Computed values

[PBE] Nb2CN (P3m1): V/N = 13.7 Å³/atom